First-principles data

r²SCAN+rVV10 run on freestanding (100)-oriented film of rocksalt MgO (Fm-3m, 7 cation layers thick), 3×3 cell, bare, doped with 1 Ca for Mg per 79 Å² cell, dopants in the middle layers (remark: not checked against measurements) finished: solution energy (taking up rock-salt CaO and giving off rock-salt MgO) = 1.121 eV per Ca, absolute difference in vacuum-level step between the doped and undoped films = 0.00 eV
r²SCAN+rVV10 run on freestanding (-111)-oriented monoclinic HfO2 (P21/c) thin film with a thickness of 6 cation layers, bare slab, 1 Ca_Hf + 1 V_O per 44 Å² cell, Ca in the middle layers (remark: not checked against measurements) finished: solution energy (taking up rock-salt CaO and giving off monoclinic HfO2) = 1.730 eV per Ca, absolute difference in vacuum-level step between the doped and undoped films = 0.15 eV